LaPt2Si (space group R-3m) by r2SCAN → ρλ perpendicular to the c-axis 10.55 10⁻¹⁶ Ω m², ρλ along the c-axis 30.21 10⁻¹⁶ Ω m²
tetragonal Au3 Mg1 Mo2 (space group No. 123) by PBEsol → ρλ perpendicular to the c-axis 6.738 10⁻¹⁶ Ω m², ρλ along the c-axis 30.03 10⁻¹⁶ Ω m², Poisson's ratio (Hill) 0.342, longitudinal sound speed in the polycrystalline material 4.380 km/s, polycrystalline shear wave velocity 2.144 km/s, Debye temperature from elastic wave velocities 284.0 K
TiZrInGa (space group P4mm) by r2SCAN → ρλ perpendicular to the c-axis 10.36 10⁻¹⁶ Ω m², ρλ along the c-axis 36.90 10⁻¹⁶ Ω m²
tetragonal Ag1 Mo1 Zr2 (space group No. 123) by r2SCAN → ρλ perpendicular to the c-axis 10.72 10⁻¹⁶ Ω m², ρλ along the c-axis 10.34 10⁻¹⁶ Ω m²
rhombohedral Ba1 Ge1 Rh1 Sr1 (space group No. 160) by r2SCAN → ρλ perpendicular to the c-axis 13.06 10⁻¹⁶ Ω m², ρλ along the c-axis 172.5 10⁻¹⁶ Ω m²
MgTaN2 (space group R-3m) by SG4 → ρλ perpendicular to the c-axis 8.138 10⁻¹⁶ Ω m², ρλ along the c-axis 36.55 10⁻¹⁶ Ω m²
tetragonal Hf1 Mo1 Ni1 Ti1 (space group No. 99), on the lattice of HfTiMoPd by PBEsol → ρλ perpendicular to the c-axis 9.009 10⁻¹⁶ Ω m², ρλ along the c-axis 16.64 10⁻¹⁶ Ω m²
hexagonal Au1 Ba1 In1 (space group No. 187), on the lattice of BaPdIn by SG4 → ρλ perpendicular to the c-axis 16.46 10⁻¹⁶ Ω m², ρλ along the c-axis 12.77 10⁻¹⁶ Ω m²
tetragonal Ba1 Mg1 (space group No. 123) by PBEsol → ρλ perpendicular to the c-axis 17.69 10⁻¹⁶ Ω m², ρλ along the c-axis 17.86 10⁻¹⁶ Ω m²
tetragonal C1 Mg1 Ni2 Rh1 (space group No. 123) by PBEsol → ρλ perpendicular to the c-axis 14.31 10⁻¹⁶ Ω m², ρλ along the c-axis 8.759 10⁻¹⁶ Ω m², Poisson's ratio (Hill) 0.320, longitudinal sound speed in the polycrystalline material 6.506 km/s, polycrystalline shear wave velocity 3.346 km/s, Debye temperature from elastic wave velocities 494.6 K
rhombohedral N1 Se1 Ti1 Zr1 (space group No. 160), on the lattice of ZrTiCSe by PBEsol → ρλ perpendicular to the c-axis 12.03 10⁻¹⁶ Ω m², ρλ along the c-axis 12.03 10⁻¹⁶ Ω m²
tetragonal Mg1 Nb1 Zn2 (space group No. 123) by r2SCAN → ρλ perpendicular to the c-axis 15.59 10⁻¹⁶ Ω m², ρλ along the c-axis 14.11 10⁻¹⁶ Ω m²
rhombohedral Ag1 Ca1 Ga1 Pd1 (space group No. 160), on the lattice of CaPdCuGa by PBEsol → ρλ perpendicular to the c-axis 8.225 10⁻¹⁶ Ω m², ρλ along the c-axis 19.73 10⁻¹⁶ Ω m²
tetragonal Ag2 Ga1 Sc1 (space group No. 123), on the lattice of ScPd2Ga by PBEsol → ρλ perpendicular to the c-axis 11.01 10⁻¹⁶ Ω m², ρλ along the c-axis 15.50 10⁻¹⁶ Ω m²
tetragonal In1 Ru3 V2 (space group No. 123) by PBEsol → ρλ perpendicular to the c-axis 7.864 10⁻¹⁶ Ω m², ρλ along the c-axis 52.01 10⁻¹⁶ Ω m², Poisson's ratio (Hill) 0.323, longitudinal sound speed in the polycrystalline material 5.744 km/s, polycrystalline shear wave velocity 2.937 km/s, Debye temperature from elastic wave velocities 404.5 K
tetragonal Ga1 Ge2 Ni1 Sr1 (space group No. 107) by PBEsol → ρλ perpendicular to the c-axis 20.42 10⁻¹⁶ Ω m², ρλ along the c-axis 15.93 10⁻¹⁶ Ω m², Poisson's ratio (Hill) 0.270, longitudinal sound speed in the polycrystalline material 4.650 km/s, polycrystalline shear wave velocity 2.612 km/s, Debye temperature from elastic wave velocities 326.4 K